Simulation summary

The (100) face of La2NiGa12 (P4/nbm, no. 125) (La2NiGa4 termination above 2 Ga) was studied in r2SCAN, where its E_vac − EF equals 3.79 eV.
The (001) face of Hf2Pd2InBi (I-42d, no. 122) (Hf2InBi termination above 2 Pd) was studied in r2SCAN, where its E_vac − EF equals 3.83 eV.
The (0001) face of Sc2HfN2 (R-3m, no. 166) (Sc termination above N) was studied in r2SCAN, where its E_vac − EF equals 3.83 eV.
Within r2SCAN, the (10-11) face of Y2Co7 (R-3m, no. 166) (Y termination above Co) is found to have an E_vac − EF of 2.79 eV.
The (111) face of NbCuGa2 (P4/mmm, no. 123) (NbCuGa2 termination above NbCuGa2) was studied in r2SCAN, where its E_vac − EF equals 4.59 eV.
The (001) face of Ca4MgRh (C2/c, no. 15) (Ca termination above Ca and MgRh) was studied in r2SCAN, where its E_vac − EF equals 2.80 eV.
The (0001) face of C14 ZrOs2 (Os termination above Zr) was studied in r2SCAN, where its E_vac − EF equals 3.47 eV.
The (201) face of Sc4Se3S (Cmmm, no. 65) (Sc termination above Sc2Se3S) was studied in r2SCAN, where its E_vac − EF equals 2.88 eV.
Within r2SCAN, the (100) face of LaPt2Ge2 (P4/nmm, no. 129) (LaPt2Ge2 termination above LaPt2Ge2) is found to have an E_vac − EF of 4.07 eV.
The (10-12) surface of HoAgSn (P63mc) (ending in half a plane of Ag over Sn and 2 Ho) was studied in r2SCAN, where its E_vac − EF equals 3.70 eV.
The (210) face of Sc2MnRh5B2 (P4/mbm, no. 127) (Sc termination above Sc2MnRh3) was studied in r2SCAN, where its E_vac − EF equals 3.98 eV.
Within r2SCAN, the (301) surface of Ni8Pd (I4/mmm) (ending in Ni8Pd over Ni8Pd) is found to have an E_vac − EF of 4.83 eV.
Within r2SCAN, the (100) surface of Ho2Al (Pnma) (ending in half a plane of Ho over Ho and Al) is found to have an E_vac − EF of 3.05 eV.
Within r2SCAN, the (0001) face of YAu2Ga (P6_3/mmc, no. 194) (Ga termination above Au) is found to have an E_vac − EF of 4.60 eV.
The (11-20) face of HfTiP (P-62m, no. 189) (2 Hf termination above Ti) was studied in r2SCAN, where its E_vac − EF equals 3.97 eV.
The (111) surface of Mn3ZnC (Pm-3m) (ending in Mn3Zn over C) was studied in r2SCAN, where its E_vac − EF equals 4.48 eV.